| compound | space group | system | method | remark | result |
|---|---|---|---|---|---|
| amorphous ternary oxide containing gallium and zinc in a mole ratio of 1 to 5 | - | Zn atom (with a share of the trapped electrons; neighbours O at 2.02, 2.03 and 2.11 Å; nearest metal Zn at 2.51 Å; 1.54 Å from the defect) at an O vacancy (charge 0; the missing O was bonded to 1 Ga and 3 Zn; nearest metals Zn at 1.5 Å, Zn at 1.6 Å, Zn at 1.6 Å, Ga at 2.6 Å and Zn at 3.2 Å) | r²SCAN | a learned potential made the glass | gain of s electrons in the atom's sphere (relative to the same atom without the defect) 0.06 |
| wurtzite AlN | P63mc | Zr on Al's site next to Zr on Al's site, in its lowest form at each charge | r²SCAN | the spin is unsure; not checked against measurements | relaxation volume (charge 0) 18.5 Å³; slope of the formation energy with tensile biaxial strain in the (001) plane (charge 0) -550 meV/%; slope of the formation energy with tensile strain under uniaxial stress along [100] (charge 0, minimum over orientations) -199 meV/%; slope of the formation energy with tensile strain under uniaxial stress along [100] (charge 0, maximum over orientations) -195 meV/% |
| fluorinated monoclinic HfO2(-111), with 18.3 F per nm², after adding 6.1 HF per nm² | - | one impact of a neutral 50 eV Ar atom, incident along the normal, aimed at a point 0.1 Å from the highest Hf atom, on a line that passes 1.11 Å from F 1.6 Å above the top and 1.72 Å from F 1.2 Å above the top, slab at 0 K | r2SCAN molecular dynamics | the total energy wasn't well conserved; one trajectory, not a mean | greatest recoil energy of any of the slab's O atoms 0.79 eV; greatest recoil energy of any of the slab's Hf atoms 12.07 eV; greatest recoil energy of any of the slab's F atoms 14.14 eV; greatest recoil energy of any of the slab's H atoms 1.70 eV |
| wurtzite-phase Ga₀.₆₇Sc₀.₃₃N (0001) layer between two grounded Al-terminated RuAl (001) contacts | - | 8-cation-layer monodomain film, minority cations ordered in zigzag chains, sharp interfaces, CsCl-structure RuAl electrodes strained to the film lattice | RPBE on r2SCAN+rVV10 geometries | the same calculation in r2SCAN+rVV10 missed its lab check; includes any change in the interface's bonding | change in the electron barrier on polarization switching (pointing away from the electrode minus toward it) 0.21 eV |